DFT results

| Formula | Symmetry | System | Method | Remark | Highest phonon wavenumber at q = 0 (without LO–TO splitting) [cm⁻¹] |
|---|---|---|---|---|---|
| Ti2CrCoPt2Al2 | Pmmm | - | PET-OMat-S (machine-learned potential) | without LO-TO splitting | 334 |
| YSc4AlN6 (yttrium scandium aluminum nitride) | P3m1 | - | DFT (PBEsol) | without LO-TO splitting | 660 |
| CdCrSi4O10 | P4/ncc | - | DFT (r2SCAN) | without LO-TO splitting | 1287 |
| C14H16Cu2N8S4 | P-1 | at 1.5 GPa | rVV10 | without LO-TO splitting | 3458 |